Computed values

Calculations on hydrogen interstitial migration in Mo2C in Pbcn (H surrounded by 4 Mo and 3 C at the rate-determining saddle point for three-dimensional diffusion) with r2SCAN yield an energy ħω of the lower of the two H modes transverse to the diffusion path (frozen lattice) of 178 meV and a ħω of H (stiffer of two modes perpendicular to the path, fixed host) of 231 meV.

With r2SCAN, we obtain for H bound to the Si vacancy in VSi2 in P6222 (hydrogen with 2 V and 1 Si in its coordination shell) an energy quantum of the softest of the three localised hydrogen vibrations with the host held fixed of 72 meV, a second-lowest of the three local vibrational mode energies of H (host atoms fixed) of 123 meV and an energy of the highest of the three local vibrational modes of H in a frozen host lattice of 133 meV.

Calculations on H trapped at a vacancy of Al in TiAlN2 in I41/amd (H next to 1 N, one Ti atom moved from its own site to a site of Al) with r2SCAN yield an energy quantum of the softest of the three localised hydrogen vibrations with the host held fixed of 103 meV, a second-lowest of the three local vibrational mode energies of H (host atoms fixed) of 104 meV and an energy of the highest of the three local vibrational modes of H in a frozen host lattice of 399 meV.